r2SCAN+rVV10 gives the reaction [C2H3O2]* + HfCl4 → Cl* + [C2H3O2]HfCl3 at a full inhibitor layer of acetic acid (bound by AcOH + OH* → C2H3O2* + H2O; 3.4 per nm²) on a-SiO2 (4.1 OH/nm²) (in-plane cell area 1.45 nm²) (remark: not checked against measurements; an unconfirmed saddle; one patch of a glass that a learned potential made; the slab has a lower form) a transition-state energy (relative to the separated reactants) of -0.16 eV and an activation barrier (from the adsorbed state) of 1.20 eV.
rev-vdW-DF2//r2SCAN+rVV10 gives the reaction Ta(NMe2)5 → TaC8H23N4* + C2H6N* + H* (in which further bonds part too; Ta(NMe2)5 = pentakis(dimethylamido)tantalum) on clean molybdenum (110) surface (in-plane cell area 1.12 nm²) (remark: r2SCAN+rVV10 missed its lab check on barriers; a lower path may exist; other bonds change too) a transition-state energy (relative to the separated reactants) of -1.84 eV.
rev-vdW-DF2//r2SCAN+rVV10 predicts that the reaction Mo(PhEt)2 → Mo(PhEt)* + PhEt (Mo(PhEt)2 = bis(ethylbenzene)molybdenum) on amorphous Si3N4 film surface with NH2 and NH site densities of 4.3 and 4.3 nm⁻², respectively (in-plane cell area 1.16 nm²) (remark: r2SCAN+rVV10 missed its lab check on barriers; a lower path may exist; a structure isn't fully relaxed; from a constrained structure, not a true saddle; its edge-sharing tetrahedra may be unusually reactive; one patch of a glass that a learned potential made; the slab has a lower form) has a transition-state energy (relative to the separated reactants) of 0.89 eV.
rev-vdW-DF2//r2SCAN+rVV10 gives the reaction O-H* + HfCp2Me2 → O-Hf(C5H5)Me2* + CpH (HfCp2Me2 = bis(cyclopentadienyl)dimethylhafnium) at a full inhibitor layer of acetic acid (bound by AcOH + OH* → C2H3O2* + H2O; 6.7 per nm²), less one molecule per cell, on a-HfO2 (6.7 OH/nm²) (in-plane cell area 1.19 nm²) (remark: not checked against measurements; a surface atom is drawn up, over an unknown barrier; from a constrained structure, not a true saddle; one patch of a glass that a learned potential made) a transition-state energy (relative to the separated reactants) of 1.87 eV, an activation barrier (from the adsorbed state) of 2.50 eV and a shift of the transition-state energy by the inhibitor (inhibited less uninhibited surface, each at its best site) of 1.64 eV.
r2SCAN+rVV10 predicts that the reaction Ru(chd)(CO)3 → Ru(chd)(CO)2* + CO* (Ru(chd)(CO)3 = tricarbonyl(1,3-cyclohexadiene)ruthenium) at a full inhibitor layer of butanal (bound by butanal → C4H7O* + ½ H2; 3.8 per nm²) on clean ruthenium (0001) surface (in-plane cell area 1.57 nm²) (remark: not checked against measurements; an unconfirmed saddle) has a transition-state energy (relative to the separated reactants) of 0.43 eV, an activation barrier (from the adsorbed state) of 1.19 eV and a shift of the transition-state energy by the inhibitor (inhibited less uninhibited surface, each at its best site) of 4.50 eV.
r2SCAN+rVV10 gives the reaction [C5H4N]* + Ru(EtCp)(dmpd) → dmpd* + [C5H4N]Ru(EtCp)* (Ru(EtCp)(dmpd) = (2,4-dimethylpentadienyl)(ethylcyclopentadienyl)ruthenium) at a full inhibitor layer of pyridine (bound by pyridine → C5H4N* + ½ H2; 4.5 per nm²), less one molecule per cell, on bare TiN(100) (1.78 nm² cell) (remark: not checked against measurements; a structure isn't fully relaxed; from a constrained structure, not a true saddle) a transition-state energy (relative to the separated reactants) of 6.21 eV.
rev-vdW-DF2//r2SCAN+rVV10 predicts that the reaction Mo(C6H6)2 → Mo(C6H6)* + C6H6* at a full inhibitor layer of acetic acid (bound by AcOH → C2H3O2* + ½ H2; 7.4 per nm²) on bare W(110) (1.48 nm² cell) (remark: not checked against measurements; a structure isn't fully relaxed; a surface atom is drawn up, over an unknown barrier; from a constrained structure, not a true saddle; includes a rearrangement of the surface; its electronic state is in doubt; the inhibitors move aside, over an unknown barrier) has a transition-state energy (relative to the separated reactants) of 9.26 eV and a shift of the transition-state energy by the inhibitor (inhibited less uninhibited surface, each at its best site) of 12.38 eV.
HSE06-D3(BJ)//r2SCAN+rVV10 predicts that the reaction [C2H3O2]* + AlMe2(OiPr) → Me* + [C2H3O2]AlMe(OiPr)* (AlMe2(OiPr) = isopropoxodimethylaluminium) at a full inhibitor layer of acetic acid (bound by AcOH + OH* → C2H3O2* + H2O; 5.4 per nm²) on a-Al2O3 (7.2 OH/nm²) (in-plane cell area 1.11 nm²) (remark: not checked against measurements; one patch of a glass that a learned potential made; the reference layer relaxed to a lower form; the slab has a lower form) has a transition-state energy (relative to the separated reactants) of 0.79 eV, an activation barrier (from the adsorbed state) of 2.24 eV and a reaction energy (from the separated reactants to the adsorbed products) of 0.21 eV.
r2SCAN+rVV10 gives the reaction O-H* + Ru(tmm)(CO)3 → O-Ru(CO)3(tmm·H)* (Ru(tmm)(CO)3 = tricarbonyl(trimethylenemethane)ruthenium) at a full inhibitor layer of trimethoxy(propyl)silane (bound by Si(nPr)(OMe)3 + H* → SiC5H13O2* + CH4O; 1.6 per nm²), less one molecule per cell, on amorphous Ta2O5 with 4.7 OH per nm² (1.27 nm² cell) (remark: not checked against measurements; one patch of a glass that a learned potential made; the slab has a lower form) a transition-state energy (relative to the separated reactants) of 0.42 eV, an activation barrier (from the adsorbed state) of 1.13 eV, a shift of the transition-state energy by the inhibitor (inhibited less uninhibited surface, each at its best site) of 0.16 eV and a reaction energy (from the separated reactants to the adsorbed products) of -0.97 eV.
optB88-vdW//r2SCAN+rVV10 gives the reaction MoCl5 → MoCl4* + Cl* at a full inhibitor layer of butylphosphonic acid (bound by BuPO3H2 → PC4H10O3* + ½ H2; 5.4 per nm²), less one molecule per cell, on clean copper (111) surface (in-plane cell area 1.48 nm²) (remark: not checked against measurements; from a constrained structure, not a true saddle; the inhibitors move aside, over an unknown barrier; the reference layer relaxed to a lower form; the top may be a constrained point on the way into the layer) a transition-state energy (relative to the separated reactants) of 0.15 eV and a shift of the transition-state energy by the inhibitor (inhibited less uninhibited surface, each at its best site) of 2.59 eV.
HSE06-D3(BJ)//r2SCAN+rVV10 gives the reaction O-H* + MoOF4 → O-MoOF3* + HF on hydroxylated m-ZrO2(-111) with 4.5 × 10¹⁴ bridging OH/cm² (in-plane cell area 1.33 nm²) (remark: r2SCAN+rVV10 missed its lab check on barriers; a lower path may exist) a transition-state energy (relative to the separated reactants) of -2.35 eV.